Simulation summary

thallium tetrachloroaurate [#88] / DFT-HSE06 / calculated smallest direct band-gap energy Eg,dir: 2.48 eV